Computed values

With r2SCAN+SOC, we obtain for P_N (site 2 of 2) in zirconium titanium tantalum nitride (Zr3Ti2TaN6) in No. 12 (1 in 18) a density of states within about 0.4 eV of the Fermi level of 0.393 states/eV per atom. With HSE06, we obtain for Co5GaBC in Imm2 (remark: doubtful: it relaxed to a cell whose proportions differ from the given one's by over 8%) a density of states within about 0.4 eV of the Fermi level of 0.175 states/eV per atom, a spin polarisation near the Fermi level of 27.30 %, a largest spin moment on one atom of 2.103 μB and an energy of mixing from Co5GaB2 and Co5GaC2 in the Immm structure of 1.949 meV/atom. Calculations on CaRhZn intermetallic in No. 62 with HSE06 (remark: doubtful: it includes the strain energy of another functional's geometry) yield a formation energy of -0.5 eV/atom. With HSE06, we obtain for a neutral Zn-on-Au antisite (next to 1 Au and 11 Zn) in Au3Zn13 in Amm2 (32-atom cell) a density of states within about 0.4 eV of the Fermi level of 0.261 states/eV per atom. With r2SCAN+SOC, we obtain for LaAuGa2Al4 in P4/mmm a density of states within about 0.4 eV of the Fermi level of 0.228 states/eV per atom. Calculations on the (110) surface of Y5RhPd4 intermetallic in No. 123 (7.3 Å film) with HSE06 yield a density of states within about 0.2 eV of the Fermi level of 0.496 states/eV per atom. Calculations on neutral vanadium on the tungsten site (site 2 of 2) in ordered WVS3.5Se0.5 in No. 156 (36-atom cell) with PBEsol+DMFT yield a largest lasting moment of a d shell in the paramagnet of 0.492 μB and a largest instantaneous moment of a d shell of 1.830 μB. Calculations on the HfNb3C2N2(010) surface in No. 8 (7.7 Å film) with r²SCAN yield a surface energy of 3.0 J/m2. Calculations on calcium niobium oxide (Ca3Nb2O8) in No. 12 with r²SCAN (remark: doubtful) yield a hole mass (harmonic mean over directions) of 2.483 m_e. With HISS, we obtain for a nanosheet of ordered HfSe0.5Te1.5 in No. 6 (1 layer) (remark: doubtful) a computed band gap of 0.6 eV. Calculations on the (11-20) surface of AgCu3Ni2Sn2 intermetallic in No. 166 (4.3 Å film) with PBEsol+DMFT yield a largest lasting moment of a d shell in the paramagnet of 0.141 μB, a largest instantaneous moment of a d shell of 0.971 μB and a mass enhancement of the quasiparticles of 1.349. With BEEF-vdW, we obtain for neutral V_Te (next to 3 Mo) in ordered W0.25Mo0.75SeTe in No. 25 (24-atom cell) a computed gap between filled and empty levels of 0.040 eV.